Formula & Symmetry & Case & Functional & Remark & Result \\
\hline
molybdenum niobium nitride MoNbN$_2$ & No. 187 & - & PW91 & - & density of states within about 0.2 eV of the Fermi level 0.452 states/eV per atom; mean Fermi velocity 3.963 10⁵ m/s \\
InB3N4 & Pmm2 & - & vdW-DF & doubtful: it includes the strain energy of another functional's geometry & formation energy -0.23 eV/atom \\
Ge$_5$S$_2$Se$_3$ & No. 71 & at 0.5 GPa & optB86b-vdW & - & calculated band gap 0.00 eV \\
Ag$_3$Cu$_2$NiSn$_2$ intermetallic & No. 38 & -2.25% biaxial strain in the (010) plane & PET-OMat-S (machine-learned potential) & - & energy relative to the unstrained cell 6.082 meV/atom; mean in-plane stress, positive in tension -2.496 GPa \\